First-principles data

1. Zn₂Tl₂RbF₇ (I4/mmm, tetragonal): r2SCAN hole mass (in the ab plane) 1.4 m_e, hole mass (along c) 21 m_e
2. InAg₂AsSe₄ (P1, triclinic): r²SCAN+rVV10 hole mass (at 4° from a) 0.26 m_e, hole mass (at 13° from the normal to the ab plane) 0.87 m_e, hole mass (at 5° from the normal to the ac plane) 1.4 m_e
3. SrNdCuS3 (Pnma): r2SCAN hole mass (along b) 0.85 m_e, hole mass (along a) 2.1 m_e, hole mass (along c) 2.9 m_e
4. TiPuBaO₆ (P3̄1c, trigonal): r2SCAN hole mass (in the ab plane) 3.5 m_e, hole mass (along c) 10 m_e
5. CsRbNa2Cl4 (P2/m): r²SCAN+rVV10 hole mass (at 2° from [101]) 1.3 m_e, hole mass (along b) 5.5 m_e, hole mass (at 5° from [10−1]) 16 m_e
6. orthorhombic chromium(III) molybdate: r²SCAN+U hole mass (along b) 28 m_e, hole mass (along a) 46 m_e, hole mass (along c) 50 m_e
7. PtY₂SrO₅ (P4/mbm, tetragonal): r2SCAN hole mass (in the ab plane) 4.0 m_e, hole mass (along c) 1.2 m_e
8. C₉H₆Cu₃O₉ (P2₁/m, monoclinic): r²SCAN+rVV10 hole mass (along b) 2.5 m_e, hole mass (at 8° from the normal to the bc plane) 9.5 m_e, hole mass (at 8° from c) 23 m_e